DFT results

PBEsol run on Pb2HgS2Cl2 (C2/m), +2% biaxial strain in the (001) plane (remark: doubtful: it relaxed to a cell whose proportions differ from the given one's by over 8%) finished: volume = 29.1 Å³ per atom
MACE-MPA-0 (machine-learned potential) run on PbZn4S3Te2 (I4/mmm, No. 139) finished: volume = 23.0 Å³ per atom
r2SCAN run on Y4Ir3Au (P4/mmm, No. 123), +1% uniaxial strain along [100] finished: volume = 20.8 Å³ per atom
HSE06 run on Na2Li2MgZnTe4 (Cm, No. 8), +3.6% uniaxial strain along [010] finished: volume = 27.8 Å³ per atom
r2SCAN run on CrNb9 (P4/mmm, No. 123) finished: volume = 17.3 Å³ per atom
mBEEF run on TiCo4Ir (F-43m, No. 216) (remark: doubtful) finished: volume = 11.9 Å³ per atom
PBEsol run on In2GaP3 (C2/m, No. 12) finished: volume = 19.8 Å³ per atom
r2SCAN run on PdAuAg2Si6 (P2) finished: volume = 16.9 Å³ per atom
rev-vdW-DF2 run on ordered Ga0.5Al0.5Se (P-6m2, No. 187) finished: volume = 25.0 Å³ per atom
PBEsol run on ZrMoVN3 (Imm2, No. 44) finished: volume = 10.3 Å³ per atom
r2SCAN run on Mg2CuScS4 (I-42m) finished: volume = 21.8 Å³ per atom
r2SCAN run on Cs2TeCl4I2 (I4/m) finished: volume = 37.6 Å³ per atom
r2SCAN+D3(BJ) run on C6H10BrNO2 (P-1, No. 2) finished: volume = 9.3 Å³ per atom
LDA run on Hf2FeIn (P4/mmm, No. 123) finished: volume = 17.5 Å³ per atom
r2SCAN run on La5Pb4 (C2/m, No. 12) finished: volume = 34.3 Å³ per atom
r2SCAN run on BaZrV2O8 (P-3m1, No. 164) finished: volume = 16.7 Å³ per atom